According to r2SCAN+rVV10, cubic K2TlBiCl6 (Fm-3m, cubic) has a ρ_calc of 3.26 g/cm3, an energy relative to competing phases of 151 meV atom⁻¹ and a cohesive energy (E_coh) of 3.00 eV atom⁻¹.
At the r²SCAN level, tetragonal LaRhIn5 (P4/mmm, tetragonal) shows a ρ_calc of 8.01 g/cm3, an energy relative to competing phases of -28 meV atom⁻¹, a cohesive energy (E_coh) of 3.63 eV atom⁻¹ and a DOS(EF) of 0.33 per eV per atom.
According to r2SCAN+rVV10, Al2TiO5 (Amm2) has a ρ_calc of 3.72 g/cm3, an energy relative to competing phases of 47 meV atom⁻¹ and a cohesive energy (E_coh) of 6.66 eV atom⁻¹. Experiment gives Al2TiO5 (tialite, Cmcm) a density of 3770 kg/m³.
According to r²SCAN, orthorhombic BaThI6 (Pmma, orthorhombic) has a ρ_calc of 5.51 g/cm3, an energy relative to competing phases of 57 meV atom⁻¹ and a cohesive energy (E_coh) of 3.56 eV atom⁻¹.
At the r²SCAN level, La3MnGaSe7 (P63) shows a ρ_calc of 5.80 g/cm3, an energy relative to competing phases of -29 meV atom⁻¹ and a cohesive energy (E_coh) of 4.77 eV atom⁻¹.
At the r²SCAN level, monoclinic LiCrH2 (C2/m, monoclinic) shows a ρ_calc of 2.95 g/cm3.
At the r²SCAN level, monoclinic Cs2PtP2 (C2/m, monoclinic) shows a ρ_calc of 5.00 g/cm3, an energy relative to competing phases of 55 meV atom⁻¹ and a cohesive energy (E_coh) of 3.39 eV atom⁻¹.
At the r²SCAN level, monoclinic Rh3Se4 (C2/m, monoclinic) shows a ρ_calc of 7.96 g/cm3, an energy relative to competing phases of 38 meV atom⁻¹, a cohesive energy (E_coh) of 4.23 eV atom⁻¹ and a DOS(EF) of 0.36 per eV per atom.
According to rev-vdW-DF2, TlSbO3 (R-3) has a ρ_calc of 6.87 g/cm3 and an energy relative to competing phases of -87 meV atom⁻¹.
According to r²SCAN, hexagonal NaMgSb (P63mc, hexagonal) has a ρ_calc of 3.63 g/cm3, an energy relative to competing phases of 58 meV atom⁻¹ and a cohesive energy (E_coh) of 2.38 eV atom⁻¹.
According to r²SCAN, cubic Ti6PbBi (Pm-3, cubic) has a ρ_calc of 7.77 g/cm3, an energy relative to competing phases of 1 meV atom⁻¹, a cohesive energy (E_coh) of 4.32 eV atom⁻¹ and a DOS(EF) of 0.93 per eV per atom.
According to r2SCAN+rVV10, tetragonal LiBS2 (I-42d, tetragonal) has a ρ_calc of 2.33 g/cm3 and a cohesive energy (E_coh) of 4.45 eV atom⁻¹.
According to PBE, tetragonal CsPb2Cl5 (I4/mcm, tetragonal) has a ρ_calc of 4.58 g/cm3, an energy relative to competing phases of 1 meV atom⁻¹ and a cohesive energy (E_coh) of 3.16 eV atom⁻¹.
At the r²SCAN level, hexagonal ScAl3C3 (P63/mmc, hexagonal) shows a ρ_calc of 3.32 g/cm3, an energy relative to competing phases of -83 meV atom⁻¹ and a cohesive energy (E_coh) of 5.87 eV atom⁻¹.
At the r2SCAN+rVV10 level, tetragonal Mn5FeAl2 (P-4m2, tetragonal) shows a ρ_calc of 5.98 g/cm3, a cohesive energy (E_coh) of 3.88 eV atom⁻¹ and a DOS(EF) of 0.43 per eV per atom.
According to r2SCAN+rVV10, orthorhombic NbOF3 (Imm2, orthorhombic) has a ρ_calc of 4.30 g/cm3, an energy relative to competing phases of 66 meV atom⁻¹ and a cohesive energy (E_coh) of 5.67 eV atom⁻¹.